DFT results

Formula & System & Functional & Remark & Result \\
\hline
interstitial Co in PSG, P/Si = 0.125 & charge 0, mean over cells & DFT (r2SCAN) & the glass is a bond-switching model & Bader charge of Co at the migration saddle point 0.88 e; total magnetic moment at the transition state of migration 3 μB; first-neighbor distance of Co at the saddle point for migration 1.93 Å; transition-state strain energy of the glass matrix for migration 5.66 eV \\
bare CoSi2(111), ending in a Si-Co-Si trilayer & surface Co atom (bonded to 7 Si, and to O and Ru of the adsorbate; 0.7 Å below the adsorbate-free surface's top heavy atom) beside reacted RuO4 (split into O3Ru (on Co and Si) and O (on Co and Si)), coverage 0.91 per nm² & r2SCAN on r2SCAN+rVV10 geometries & other products may be lower & net Bader charge of the cobalt atom in the ground state -0.64 e; atoms-in-molecules (AIM) charge on Co with the core vacancy present and its charge counted -0.42 e \\
added Co atom in a-Si$_{4}$O$_{5}$N$_{2}$ & charge +1, mean over cells & DFT (r2SCAN) & a learned potential made the glass & Bader charge of Co at the start of migration 0.71 e; M$_{tot}$ at the migration IS 2 μB; Co nearest-neighbor distance before migration 1.89 Å; glass strain energy at the initial minimum of the migration path 1.16 eV \\